Calculations on the reaction WF6 → WF5* + F* (dissociative adsorption) on bare Co(0001) (0.84 nm² cell) with r²SCAN+rVV10 (remark: the saddle covers only a later part of the step) yield a R(W-F) in the transition-state geometry, bond broken of 2.79 angstrom and a lower bound on the imaginary mode frequency at the first-order saddle point of 100 cm⁻¹.